First-principles data

| Formula | Space group | System | Theory | Result |
|---|---|---|---|---|
| rhombohedral VNbTi2ZrN5 | R3m, #160 | ISPIN = 1 | r2SCAN | ρ 6.62 g/cm³; E_coh 6.59 eV atom⁻¹; density of states at the Fermi energy 0.537 per eV per atom |
| Sr2MgOsO6 | I4/m | - | HSE06 | calculated smallest direct gap 0.92 eV; ρ 6.62 g/cm³; energy relative to competing phases -50 meV/atom |
| Al(NO3)2F | C2/c | - | r²SCAN+rVV10 | heat of formation -1.21 eV atom⁻¹ |
| V7CrGa4N4 | Pm | - | PBEsol+DMFT at 600 K | relative DMFT spectral weight of the magnetic ions at the poorer gap edge (taken as 0 for no gap or a gap set by a wide band) 0.00 % |
| orthorhombic CoBa4S5 | Pmc21, #26 | - | PET-OMat, harmonic, on a structure that the potential relaxed and DFT didn't | lowest Γ-point optical phonon frequency from a machine-learned potential (negative if imaginary) 11 cm-1; highest Γ-point phonon frequency without LO-TO splitting (machine-learning potential) 302 cm-1; MLIP-predicted frequency of the softest cell-doubling mode (negative for an unstable mode) 6 cm-1; most negative phonon frequency (MLIP, 0 if no imaginary modes) 0 cm-1; MLIP maximum phonon frequency 302 cm-1; ⟨ωph⟩ (ML potential) 138 cm-1 |
| cubic Al2IrOs3Ta2 | Pn-3m, #224 | - | r2SCAN | maximum on-site magnetic moment 0.44 Bohr magnetons; spontaneous magnetization 0.07 T; magnitude of the spin polarisation of the Fermi-level density of states 51 %; energy change from FM to the most stable non-FM ordering 9 meV per magnetic atom |
| Cu18Zn2O15 | I41/a | - | r²SCAN+rVV10 | heat of formation -0.73 eV atom⁻¹ |
| trigonal TeSe2 | P-3m1, #164 | - | r²SCAN+rVV10 | K0 31 GPa |
| Mn2PdGa8 | P4/mmm | (210) surface | r2SCAN | γ_surf 1.08 J m-2 |
| triclinic Ru2AuYO6 | P-1, #2 | - | r2SCAN | mean atomic volume 13.0 A^3/atom |
| monoclinic CoLuC | P21/c, #14 | - | PBEsol | ρ 10.64 g/cm³; energy relative to competing phases 54 meV/atom; density of states at the Fermi energy 0.70 per eV per atom |
| orthorhombic Cu3SrO3 | Cmmm, #65 | - | r2SCAN | maximum on-site magnetic moment 0.51 Bohr magnetons; spontaneous magnetization 0.00 T; magnitude of the spin polarisation of the Fermi-level density of states 0.00 %; energy change from FM to the most stable non-FM ordering -93 meV per magnetic atom |